First-principles data

Within RPBE ΔSCF on r2SCAN+rVV10 geometries, a surface Ni atom (bonded to 6 Al and 4 Ni, and to C of the adsorbate; level with the adsorbate-free surface's top heavy atom) beside reacted Ni(CO)4 (split into C3NiO3 (on Al and Ni) and CO (on Ni)) on clean NiAl(110) (coverage 1.08 per nm²) (remark: its lab check passed, but had no case like this; other products may be lower) is found to have a core-level Ni 2p3/2 binding energy (from the Fermi level, calibrated to one measured line) of 853.72 eV and a core-level Ni 2p3/2 binding-energy shift (relative to the substrate's own line) of 0.84 eV.
Within RPBE ΔSCF on r2SCAN+rVV10 geometries, a surface Ni atom (bonded to 4 Si, and to C and Al of the adsorbate; 0.3 Å above the adsorbate-free surface's top heavy atom) beside intact adsorbed AlMe3 on clean (010) face of orthorhombic NiSi (Pnma, shortest axis b) (coverage 0.89 per nm²) (remark: its lab check passed, but had no case like this; the thin slab distorts; the surface is metastable, as it has a lower form; its calibration, in a metal, may not carry over; at best metastable, as a reacted form is lower) is found to have a core-level Ni 2p3/2 binding energy (from the Fermi level, calibrated to one measured line) of 853.15 eV.